First-principles data

CaRhSn2 (P21/m, No. 11) | r²SCAN+D3(BJ) | density of states within about 0.4 eV of the Fermi level 0.360 states/eV per atom